First-principles data

SiH3(NMe2) adsorbed on Ru(0001), with a quarter layer of O in hcp hollows (2×2), adsorbed as the whole molecule, 0.99 per square nanometre; r2SCAN+rVV10 (remark: at best metastable, as a reacted form is lower in r2SCAN+rVV10); shortest interfacial N-Ru bond, adsorbate N to substrate Ru: 2.40 Å; largest change in Si-N bond length on adsorption: 0.086 Å; largest change in C-N bond length on adsorption: 0.039 Å